Simulation summary

## distorted cubic TaN(100) without adsorbates, C atom (bonded to 3 H and In, and to Ta of the surface; one of 2 alike) of intact adsorbed InMe3, coverage 0.65 × 10¹⁴ cm⁻²
r2SCAN+rVV10 results
remark: the thin slab distorts; the surface is metastable, as it has a lower form; at best metastable, as a reacted form is lower
shortest C-H bond distance: 1.09 Å
largest bond length d(C–H): 1.10 Å
bonded C–In distance: 2.23 Å
adsorbate–surface C–Ta bond length: 2.67 Å
height above the topmost non-hydrogen atom of the adsorbate-free surface: 2.0 Å

## pristine (001) facet of C54-type TiSi2, C atom (bonded to 3 H and Zn, and to Ti of the surface; one of 2 alike) of intact adsorbed ZnMe2, coverage 0.64 × 10¹⁴ cm⁻²
r2SCAN+rVV10 results
remark: the thin slab distorts; the surface is metastable, as it has a lower form
shortest C-H bond distance: 1.09 Å
largest bond length d(C–H): 1.11 Å
bonded C–Zn distance: 2.03 Å
adsorbate–surface C–Ti bond length: 2.55 Å
height above the topmost non-hydrogen atom of the adsorbate-free surface: 2.6 Å

## bare wurtzite ZnO(10-10), C atom (in C2H6N; bonded to 3 H and N; one of 2 alike) of the adsorbed product of the step SiH(NMe2)3 → SiH(NMe2)2* + NMe2*, coverage 0.75 per nm²
r2SCAN+rVV10 results
remark: the product may have lower forms
shortest C-H bond distance: 1.09 Å
largest bond length d(C–H): 1.10 Å
bonded C–N distance: 1.46 Å
height above the topmost non-hydrogen atom of the adsorbate-free surface: 2.4 Å

## Ru(0001)-(2×2) with 0.25 ML of O in hcp sites, C atom (in a molecule with no bond to the surface; bonded to 3 H and O) of intact adsorbed SiMe3(OMe), coverage 0.99 × 10¹⁴ cm⁻²
r2SCAN+rVV10 results
shortest C-H bond distance: 1.09 Å
largest bond length d(C–H): 1.10 Å
bonded C–O distance: 1.43 Å
height above the topmost non-hydrogen atom of the adsorbate-free surface: 1.9 Å